DFT results

We ran PBEsol on C₅Si₇ in P3m1, #156 (external pressure of 4.5 GPa) (remark: doubtful: the k-mesh, or the interpolation on it, may be too coarse) and found that its ΔV/V0 is -2.764 %.
We ran PBEsol on Nb₂W₂Mo₃ in R3m, #160 (external pressure of 5 GPa) and found that its ΔV/V0 is -2.018 %.
We ran PBEsol on α-germanium(II) telluride in R3m, #160 (external pressure of 3 GPa) and found that its ΔV/V0 is -5.536 %.
When ordered GaSe₀.₅S₀.₅ in R3m, #160 (external pressure of 1.5 GPa) is calculated with PBE+D3(BJ), the ΔV/V0 is -4.108 %.
We ran PBE on ZnHfP2 in R3m (at 1 GPa) and found that its ΔV/V0 is -1.531 %.
We ran PBE on CdInAlO₄ in R3m, #160 (external pressure of 3 GPa) and found that its ΔV/V0 is -1.957 %.
We ran PBEsol on aluminum orthotantalate in P-4m2, #115 (external pressure of 3 GPa) and found that its ΔV/V0 is -1.450 %.
We ran rev-vdW-DF2 on PbSiPAs in R3m, #160 (external pressure of 4 GPa) and found that its ΔV/V0 is -6.194 %.
We ran PBE+D3(BJ) on MoReS₄ in P-6m2, #187 (external pressure of 2 GPa) and found that its ΔV/V0 is -3.439 %.
When perovskite lutetium chromite (external pressure of 6 GPa) is calculated with PBEsol (remark: not the ground state), the ΔV/V0 is -2.638 %.
When Ta₂CrN₃ in P-62m, #189 (external pressure of 9 GPa) is calculated with PBEsol, the ΔV/V0 is -2.619 %.
We ran LDA on wurtzite BP in P63mc (at 7.5 GPa) and found that its ΔV/V0 is -3.881 %.
We ran r2SCAN on β-Si3N4 in P63/m (at 5 GPa) and found that its ΔV/V0 is -1.878 %.
When lutetium nickel borocarbide in I4/mmm, #139 (external pressure of 4 GPa) is calculated with PBE, the ΔV/V0 is -1.993 %.
We ran PBE on ordered Al₀.₂₅Ga₀.₇₅Sb in P3m1, #156 (external pressure of 2 GPa) and found that its ΔV/V0 is -4.064 %.
When KMgYN₂ in P-4m2, #115 (external pressure of 2 GPa) is calculated with PBEsol, the ΔV/V0 is -4.781 %.
When D019 Ti₃Sn in P6₃/mmc, #194 (external pressure of 9 GPa) is calculated with PBEsol, the ΔV/V0 is -6.071 %.
We ran r2SCAN on Ruddlesden-Popper Sr2TiO4 in I4/mmm (at 8 GPa) and found that its ΔV/V0 is -4.965 %.
We ran PBE on lutetium orthotantalate in P-4m2, #115 (external pressure of 5 GPa) and found that its ΔV/V0 is -2.740 %.
We ran PBE on SrYGaO4 in I4mm (at 12 GPa) and found that its ΔV/V0 is -7.046 %.
When ordered Al₁.₅Ga₀.₅O₃ in R3, #146 (external pressure of 12 GPa) is calculated with PBEsol, the ΔV/V0 is -4.498 %.
When RuCoSi₄ in P4/mmm, #123 (external pressure of 12 GPa) is calculated with PBE, the ΔV/V0 is -5.815 %.
We ran PBE on RuNbN₂ in P3m1, #156 (external pressure of 9 GPa) and found that its ΔV/V0 is -3.688 %.
When SnWSeTe₃ in P3m1, #156 (external pressure of 1 GPa) is calculated with rev-vdW-DF2, the ΔV/V0 is -2.747 %.